First-principles data

At the DFT-r2SCAN level, Ga at a Σ = 5 (001) twist boundary in bcc Mo (most stable site, one solute atom per 0.99 nm²) shows a shortest Ga-Mo distance from the solute of 2.57 Å, a Bader charge of the Ga solute of -0.36 e and a Voronoi volume of the Ga solute of 15.7 Å³.